Simulation summary

| Formula | Symmetry | Theory | Highest spin moment in any atom-centred sphere [Bohr magnetons] |
|---|---|---|---|
| GdTeBr | Pmmn | r2SCAN+rVV10 | 6.99 |
| V8Cr2Mn | C2/m | r2SCAN | 1.17 |
| CdMnIn4S8 | P-4 | r2SCAN+rVV10 | 4.20 |
| Ti3Ni2Cu | Cmmm | r2SCAN | 0.60 |